Q: What does r2SCAN ΔSCF on r2SCAN+rVV10 geometries give for a surface Zn atom (bonded to 3 O, and to S of the adsorbate; 1.1 Å below the adsorbate-free surface's top heavy atom) beside reacted H2S (split into SH (on Zn) and H (on O)) on (0001) face of wurtzite-structure ZnO after hydroxylation, carrying 5.6 OH bridges per nm² (coverage 0.92 per nm²) (remark: its lab check passed, but had no case like this; the slab has an unscreened polarization field; other products may be lower)?
A: The Zn 2p3/2 core-level shift from the substrate line (final-state part only) is -0.05 eV.